Simulation summary

1. NaCu3Se2 (sodium copper selenide) (C2/m, No. 12), temperature: 300, doping: 18: scattering in proportion to the density of states in r2SCAN with spin-orbit coupling Seebeck coefficient α (n-type, carrier concentration 10¹⁸/cm³, 300 K, τ(E) ∝ 1/DOS(E)) -160 μV/K, thermoelectric power at a hole density of 10¹⁸ cm⁻³ and 300 K for a relaxation time inversely proportional to the density of states -218 μV/K
2. Na2MgH4 (sodium magnesium hydride) (I4/mmm, No. 139), start: r²SCAN: GW (G₀W₀@r2SCAN) calculated band-gap energy 6.23 eV
3. Hg1 P2 Pd2 S2 (P2_1/c, No. 14): r²SCAN ε∞ 11.18
4. O2 Se1 (Pmc2_1, No. 26): r2SCAN, of the electrons alone, at long wavelengths optical index n 1.812, n_max − n_min 0.324 [expt.: O2 Se1 (P42/mbc): refractive index 1.76 (at 589 nm), size of the birefringence 0.03 (at 589 nm)]
5. CaRh2Si2 (calcium rhodium silicide) (I4/mmm, No. 139): PBEsol ρ(300 K) 10.8 μΩ·cm
6. As1 Na1 Te2 (C2/c, No. 15): r²SCAN crystallographic density Dx 4.63 g cm⁻³, formation energy with respect to competing phases 19 meV per atom, atomisation energy per atom 2.56 eV per atom
7. Ag1 La1 O1 S1 (P4/nmm, No. 129): r2SCAN+rVV10 magnetic moment per atom 0.00 μ_B/atom
8. Nb2ReAu2 intermetallic (I4/mmm, No. 139): PBEsol E_f -0.15 eV per atom